First-principles data

When V5Ir (Cmmm) is calculated with r²SCAN, the density is 9.366 g/cm³, the mean distance to the nearest neighbour is 2.565 Å, the lattice constant a is 4.209 Å, the lattice constant b is 8.964 Å, the lattice constant c is 4.200 Å and the mean distance from the Ir site to its 8 nearest neighbours is 2.585 Å. When rhombohedral ordered CdS0.25Se0.5Te0.25 (R3m) (biaxially strained by +2% in the (10-10) plane) is calculated with BEEF-vdW, the volume is 32 Å³ per atom. When monoclinic ordered Na0.5Li1.5BF5 (C2/m) (biaxially strained by +1% in the (001) plane) is calculated with HSE, the calculated band gap is 9.5 eV. When tetragonal Pt-Rh-Cu-Al compound Pt3RhCu2Al6 (I4mm) is calculated with GGA-PBEsol, the volume is 14 Å³ per atom. We ran r2SCAN+D3(BJ)-ATM on monoclinic Ca2LaTaO6 (calcium lanthanum tantalum oxide) (P21/c) and found that its hole mass (harmonic mean over directions) is 3.144 m_e. When BaAg2Ga (R-3m) is calculated with SevenNet-l3i5 (machine-learned potential), the shear modulus (Hill average) is 12.97 GPa, the Young's modulus (Hill average) is 35.59 GPa, the elastic constant C11 is 74.91 GPa, the elastic constant C12 is 43.57 GPa, the elastic constant C13 is 30.24 GPa and the elastic constant C33 is 64.48 GPa. We ran HSE on monoclinic ZnBe3SeTe3 (Pm) (biaxially strained by -1% in the (100) plane) and found that its longest distance from Se to its first shell of neighbours is 2.440 Å and its strain normal to the (100) plane is 0.476 %. When Mg2ZnO3 (C2/m) is calculated with optB88-vdW, the calculated band gap is 3.3 eV. When Ag3AlGa2Se6 (C2) is calculated with r²SCAN, the volume is 25 Å³ per atom. When PtCuAl2 (I-4m2) is calculated with r²SCAN, the resistivity at 300 K is 8 μΩ cm. We ran LDA on trigonal Sn3Pb3Si2 (tin lead silicide) (P3m1) and found that its volume is 31 Å³ per atom. We ran GGA-PBEsol on tetragonal Ti2FeH2 (titanium iron hydride) (I4/mmm) and found that its volume is 9 Å³ per atom. When monoclinic Ga3SiCN3 (Pm) is calculated with r²SCAN, the formation energy is -0.6 eV per atom. When orthorhombic W-Ru-Co-Ni compound WRuCoNi (Pmmm) is calculated with r²SCAN, the lowest optical phonon at the zone centre (negative if imaginary) is 136.1 cm⁻¹. When rhombohedral SnPbSSe (R3m) (biaxially strained by -1% in the (0001) plane) is calculated with SevenNet-0 (machine-learned potential), the volume is 28 Å³ per atom. We ran HSE on cubic Ta-Ni compound Ta3Ni (Pm-3n) and found that its bulk modulus is 215 GPa.